Calculated properties

Formula	Space group	System	Method	Result
ordered HfSi0.5Ge0.5O4	I-4m2	-	PBEsol	calculated smallest direct gap 4.822 eV
ordered Ba0.25Ca0.75Te	Cmmm	-	r2SCAN	transverse speed of sound in a polycrystal 2.266 km/s; elastic Debye temperature 227.8 K
cubic Mn3Ga	Fm-3m	+3% biaxial strain in the (111) plane	MACE-MPA-0 (machine-learned potential)	energy relative to the unstrained cell 21.84 meV/atom; mean in-plane stress, positive in tension 8.895 GPa
BeZn3Se2Te2	Pmm2	-	r2SCAN	volume 24.1 Å³/atom
Sr2Pd3CuBi4	P-4m2	-	PBEsol	formation energy -0.52 eV/atom
BaSiBi2	Cmcm	-	r2SCAN	density 7.700 g/cm³; mean distance to the nearest neighbour 3.110 Å; lattice constant a 4.522 Å; lattice constant b 12.11 Å; lattice constant c 9.188 Å; mean distance from the Si site to its 9 nearest neighbours 3.236 Å
Y3ScO6	R-3	-	PBEsol	volume 13.9 Å³/atom
Cd3MgS2Te2	Pmm2	-	r2SCAN	calculated smallest direct gap 1.274 eV